AMSET without the carriers' screening of phonons (r2SCAN's bands fitted to HSE06's, with spin-orbit coupling) gives monoclinic ZnTeO₄ in P2/c, No. 13 a ratio of POP to total scattering rate for electrons in the pristine crystal at T = 900 K of 98 %, a thermoelectric power factor (PF) anisotropy ratio, best/worst axis, with electron doping optimised for the best axis (AMSET, T = 900 K) of 1.4, an AMSET-calculated best-axis power factor (PF) at 900 K, maximized over electron concentration of 2.8 μW/(cm K²), a σ (AMSET, n_e = 10¹⁹ cm⁻³, T = 900 K) of 22 S/cm and an AMSET-calculated mobility at 900 K for an electron concentration of 10¹⁹ cm⁻³ of 14 cm2/V·s.
r2SCAN0 predicts that triclinic Sr₁₂Al₁₄O₃₃ in P1, No. 1 has a theoretical energy gap of 4.99 eV.
r2SCAN+U gives NaCrSi2O6 in C2/c (remark: the magnetic order is undecided) a net spin moment of 0.30 μ_B/atom.
r2SCAN predicts that Ba3Pt2Zn2As4 in P-3m1 has a calculated density of 7.38 g/cm3, a decomposition energy (negative if stable) of 34 meV atom⁻¹, an E_coh of 3.87 eV atom⁻¹ and an electronic DOS g(E_F) of 0.46 per eV per atom.
r2SCAN+rVV10 predicts that orthorhombic SiP₂ in Pbam, No. 55 has a heat of formation of -0.15 eV atom⁻¹.
r2SCAN, for the best-conducting or the mean polarisation gives Ca2Au3Ga2 in Cmcm (remark: above a zero of ε1 at 2.15 eV that is too damped to count) an energy of the lowest-lying plasmon mode for the most conducting or the mean polarization of 11.96 eV.
r2SCAN+rVV10, for the best-conducting or the mean polarisation predicts that tetragonal La₂CuSb₄ in P4̄m2, No. 115 (remark: above a zero of ε1 at 2.03 eV that is too damped to count) has an energy of the lowest-lying plasmon mode for the most conducting or the mean polarization of 14.69 eV.
r2SCAN+rVV10 predicts that the orthorhombic HfAsTe (011) surface in Immm, No. 71 has an E_surf of 0.57 J/m2.